Calculated properties

DFT-r2SCAN gives Ba2CaO5Sr2 [No. 8] a mean interatomic distance between strontium and its 6 nearest neighbouring atoms of 2.618 Å and a mean interatomic distance between barium and its 6 nearest neighbouring atoms of 2.700 Å.
DFT-r2SCAN predicts that Ba5Se2SrTe4 [No. 12] has a mean interatomic distance between strontium and its 6 nearest neighbouring atoms of 3.381 Å and a mean interatomic distance between barium and its 6 nearest neighbouring atoms of 3.450 Å.
DFT-r2SCAN predicts that Sr5AsP7 [Cm] has a mean interatomic distance between strontium and its 6 nearest neighbouring atoms of 3.132 Å.
DFT-r2SCAN predicts that SrCa2Zn2P4 [C2/m] has a mean interatomic distance between strontium and its 6 nearest neighbouring atoms of 3.010 Å and a mean interatomic distance between calcium and its 6 nearest neighbouring atoms of 3.028 Å.